First-principles data

Ti<sub>5</sub>Si<sub>3</sub>/CdZnTe<sub>2</sub> (110) stack by r2SCAN meta-GGA => interfacial energy per unit area (γ<sub>int</sub>) 1.01 J/m2
Fm-3m Ag(111) on P3121 Te(10-10) by r2SCAN+rVV10 with HSE06 band edges (remark: this method failed a lab check: a barrier's change between two metals on one substrate) => Schottky barrier to the conduction band 0.13 eV, Schottky barrier to the valence band 0.28 eV
crystalline Mo<sub>3</sub>NbN<sub>4</sub>/a-HfO<sub>2</sub> interface, with 2 O/nm² at the interface by r2SCAN with HSE06 band edges (remark: a learned potential made the glass; doubtful) => Schottky barrier to the valence band 3.66 eV
rhombohedral LaAlO<sub>3</sub> (10-14) (distorted by relaxation) grown on face-centered cubic Al (110) by r2SCAN+rVV10 (remark: this method missed its lab check) => zero-frequency relative permittivity of the film's bulk crystal in the out-of-plane direction 26.4, optical dielectric constant of the film's bulk crystal along the film normal 4.42